{"formula": "SrPbNb₂O₆", "sg": "P4/mmm", "xc": "MACE-MPA-0 (machine-learned potential)", "cell volume per atom [Å³/atom]": 13.7}